DFT results

We ran LDA on hexagonal NiS (+2.4% biaxial strain in the (0001) plane) and found that its density of states within about 0.2 eV of the Fermi level is 0.658 states/eV per atom, its mean Fermi velocity is 3.677 10⁵ m/s, its energy relative to the unstrained cell is 11.62 meV/atom and its mean in-plane stress, positive in tension is 6.092 GPa. When Ag1 Li1 S6 Ta2 (Cmmm) (at 6 GPa) is calculated with PBEsol, the density of states within about 0.2 eV of the Fermi level is 0.191 states/eV per atom. When C1 P2 Ta3 (R32) is calculated with PBEsol, the density of states within about 0.2 eV of the Fermi level is 0.667 states/eV per atom, the shear modulus (Hill average) is 108.2 GPa, the Young's modulus (Hill average) is 281.3 GPa, the elastic constant C11 is 325.2 GPa, the elastic constant C12 is 174.9 GPa and the elastic constant C13 is 170.3 GPa. When Fe2 H2 Ti1 Zr1 (Amm2) is calculated with PBEsol, the density of states within about 0.2 eV of the Fermi level is 0.831 states/eV per atom and the largest spin moment on one atom is 0.000 μB. When Ga2 Pt1 Zn1 (P3̄m1) is calculated with optB88-vdW, the density of states within about 0.2 eV of the Fermi level is 0.456 states/eV per atom and the mean Fermi velocity is 8.264 10⁵ m/s. We ran optB88-vdW on Ta (Im3̄m) and found that its density of states within about 0.2 eV of the Fermi level is 1.386 states/eV per atom and its mean Fermi velocity is 5.854 10⁵ m/s. When Pt1 Tl4 (Im3̄m) (at 4 GPa) is calculated with LAK, the density of states within about 0.2 eV of the Fermi level is 0.646 states/eV per atom. We ran PBEsol on alpha-ZrSi (Pnma) and found that its density of states within about 0.2 eV of the Fermi level is 0.263 states/eV per atom. We ran optB86b-vdW on C1 W2 (P3̄1m) (-0.75% biaxial strain in the (0001) plane) and found that its density of states within about 0.2 eV of the Fermi level is 0.590 states/eV per atom, its energy relative to the unstrained cell is 2.307 meV/atom and its mean in-plane stress, positive in tension is -3.862 GPa. When Nb1 Si3 Ta1 Ti1 (I4mm) is calculated with PBEsol, the density of states within about 0.2 eV of the Fermi level is 0.632 states/eV per atom, the Drude plasma energy (mean over directions) is 4.752 eV, the Drude plasma energy (in the basal plane) is 4.747 eV, the Drude plasma energy (along c) is 4.762 eV, the resistivity times mean free path, ρλ (mean over directions) is 10.38 10⁻¹⁶ Ω m² and the resistivity times mean free path, ρλ (in the basal plane) is 10.25 10⁻¹⁶ Ω m². When Ag1 Cu3 Ni2 (Pm) is calculated with PBEsol, the density of states within about 0.2 eV of the Fermi level is 0.622 states/eV per atom. When TiNbAlC (P-6m2) (-0.5% biaxial strain in the (0001) plane) is calculated with PBEsol, the density of states within about 0.2 eV of the Fermi level is 0.342 states/eV per atom, the energy relative to the unstrained cell is 0.765 meV/atom and the mean in-plane stress, positive in tension is -1.853 GPa.